DFT results

r2SCAN+rVV10 run on diindium pentatelluride(II) finished: E_form = -0.31 eV atom⁻¹; vs measured: In2Te5 (phase not stated): formation enthalpy = -175.3 kJ/mol (298.15 K)
r2SCAN run on NiRhAl2 (space group P4/mmm) finished: √⟨v_F²⟩ = 5.97 10⁵ m/s, ω_p,a = 5.50 eV, intraband plasma frequency for b-axis polarisation = 5.50 eV, plasma frequency for light polarized along c = 5.02 eV